Simulation summary

r²SCAN gives rhombohedral Si₂VMo₂N₅ (space group R3m) (under uniaxial strain of -0.75% in the [0001] direction) a calculated band gap of 0.00 eV.